DFT results

| formula | space group | expt. | method | formation energy per atom [eV atom⁻¹] |
|---|---|---|---|---|
| SnSrN2 | R-3m | - | r2SCAN | -0.41 |
| BePt2 | I4/mmm | - | r2SCAN | -0.59 |
| Na3PO4 (trisodium phosphate) | R3c | Na3PO4 (P-421c): formation enthalpy = -1917.4 kJ/mol (298 K) | r2SCAN | -2.34 |
| Li4O2F3 | C2/m | - | r2SCAN | -2.39 |
| RhAcH3 | Pm-3m | - | r2SCAN | -0.57 |
| SnPtMg | P42/mmc | - | r2SCAN | -0.72 |
| Cu2Sr2I | R-3m | - | r2SCAN | -0.67 |
| Zn2Ca2Br | R-3m | - | r2SCAN+rVV10 | -0.87 |
| Zn3SbBr3 | Pm | - | r2SCAN+rVV10 | -0.62 |
| ZnSbAs | Pna21 | - | r2SCAN+D4 | -0.11 |
| Th3Tc2Ge3 | Cmcm | - | r2SCAN | -0.59 |
| AuCuCl4 | C2/c | - | r2SCAN+D4 | -0.55 |
| YHSe | P-6m2 | - | r2SCAN+D4 | -1.70 |
| KPaO3 | Pnma | - | r2SCAN+rVV10 | -3.40 |
| OsSe2 (osmium diselenide) | Pnnm | OsSe2 (Pa-3): formation enthalpy = -28.7 kcal/mol (298 K) | r2SCAN | -0.26 |
| BaPdTe2 | Cmcm | - | r2SCAN+rVV10 | -1.12 |